First-principles data

formula, case, method, remark, result
Mn solute at the (11-22)[1-100] symmetrical tilt grain boundary in hcp Ru, one solute per 0.95 nm² of boundary area, r²SCAN, this method missed its lab check, energy change on moving the solute from a substitutional site in bulk Ru to the most stable segregation site -0.18 eV
Ti at the coincidence interface of Ru(0001) with Si-terminated 3C-SiC(111), "substituting on the most compressed Ru site, one solute atom per 0.76 nm², matched at 4:3 surface cells, rotated by 30°, SiC strained by 1.4% and 1.4%", r²SCAN, "not checked against measurements; an idealized interface, with no sites tried inside the SiC", segregation energy relative to a substitutional site in bulk Ru (negative = favorable segregation) -0.01 eV
Al at the coincidence interface of Ru(0001) with β-Si3N4(0001), "one solute atom per 1.58 nm², matched at 25:3 surface cells, rotated by 30°, Si3N4 strained by 2.6% and 2.6%", r²SCAN, "not checked against measurements; an idealized interface, with no sites tried inside the Si3N4", energy change on moving the solute from a substitutional site in bulk Ru to the most stable segregation site -0.93 eV
Al segregant at the Ti-terminated Ru(0001)/TiN(111) coincidence interface, "one impurity atom per 1.01 nm², near-coincidence match of 16:13 surface cells, in-plane rotation 13.9°, misfit accommodated by straining TiN 0.3% and 0.3%", r²SCAN, "not checked against measurements; an idealized interface, with no sites tried inside the TiN", energy change on moving the solute from a substitutional site in bulk Ru to the most stable segregation site -0.28 eV